First-principles data

## tetragonal LaVO4 [I41/amd], Ta substituting for La, 1 in 6
DFT-PBEsol results
ΔE_sub: 5.5 eV

## MgTaIr2 [P4/mmm, no. 123], neutral missing tantalum atom (VTa), 32-atom cell
DFT-PBEsol results
D(E) averaged from about 0.4 eV below to about 0.4 eV above EF: 0.432 states/eV per atom

## Ga5AlAs5Sb [Pm, no. 6], neutral fluorine interstitial defect (F_{i}), 24-atom cell
rSCAN results
theoretical widest band gap in the vicinity of the Fermi level: 0.549 eV
theoretical E_gap (HOMO-LUMO): 0.000 eV

## MgSc2Pd3 [P4/mmm]
WC results
D(E) averaged from about 0.4 eV below to about 0.4 eV above EF: 0.531 states/eV per atom

## Sr2YScAu4Zn4 [C2/m, no. 12]
DFT-PBEsol results
bulk modulus B0: 66 GPa

## lutetium(III) telluride (Lu2Te3) [Fddd, no. 70], (001) surface, 18.9 Å film
r2SCAN+rVV10 results
γ_surf: 0.5 J m-2

## PbN2S2 [P2_12_12_1, no. 19], selenium-on-sulfur substitution (SeS) (1-fold site), 1 in 16
DFT (LDA) results
ΔE_sub: 0.4 eV

## Fe3Ga2 [R-3m, no. 166], (11-20) surface, 4.0 Å film
DFT-r2SCAN results
work function: 4.5 eV

## MoPb3O8 [Immm, no. 71]
SevenNet-l3i5 (machine-learned potential) results
elastic Debye temperature θD: 281.8 K

## MnNi6Ga [P4/mmm, no. 123], copper-on-nickel substitution (CuNi) (next to 4 Mn and 8 Ni), 1 in 24
DFT-r2SCAN results
a: 3.566 Å
c: 7.018 Å
mean distance between the dopant and its 12 nearest neighbours: 2.524 Å
volumetric strain based on volume per atom: 0.322 %

## Zr4CoPt [I422, no. 97], (100) surface, 13.0 Å film
DFT-r2SCAN results
D(E) averaged from about 0.2 eV below to about 0.2 eV above EF: 1.164 states/eV per atom

## Ga2TeSe [P-6m2, no. 187], neutral missing gallium atom (VGa) (next to 1 Ga and 3 Se), 32-atom cell
DFT (LDA) results
remark: doubtful: the moment doesn't fit the electron count, so bands are partly filled on this k-mesh
total spin magnetic moment of the cell: 0.514 μ_B
largest atomic spin magnetic moment: 0.051 μ_B

## PtIn5 [P2_1/m, no. 11], (100) surface, 8.3 Å film
r2SCAN+SOC results
D(E) averaged from about 0.4 eV below to about 0.4 eV above EF: 0.458 states/eV per atom

## L12 Pt3In
HSEsol results
D(E) averaged from about 0.4 eV below to about 0.4 eV above EF: 0.552 states/eV per atom

## Co3Si [Pmmn, no. 59], (100) surface, 4.0 Å film
r2SCAN+rVV10 results
work function: 5.0 eV

## Cu3Sn [P63/mmc], Ta substituting for Sn, 1 in 6
DFT (LDA) results
remark: doubtful: it includes the strain energy of another functional's geometry
ΔE_sub: 1.4 eV